DFT results

PBEsol run on KLiCdS2 (C2/m) finished: compression modulus = 30 GPa
SevenNet-l3i5 (machine-learned potential) run on Ca2LaLuCu2Se6 (Pm) finished: compression modulus = 48 GPa
PET-OMat-S (machine-learned potential) run on Mn2ZnGa (I4/mmm) finished: compression modulus = 89 GPa
PBEsol run on Ba4Pd4Li3CdZn4 (R3m) finished: compression modulus = 41 GPa
r2SCAN run on Hf4C3O (Cmmm) finished: compression modulus = 248 GPa
r2SCAN run on VWMn4 (P-3m1) finished: compression modulus = 297 GPa
PET-OMat-S (machine-learned potential) run on Hf3Zr5Zn2 (Amm2) finished: compression modulus = 93 GPa
MACE-MPA-0 (machine-learned potential) run on BaScIrO6 (P312) finished: compression modulus = 72 GPa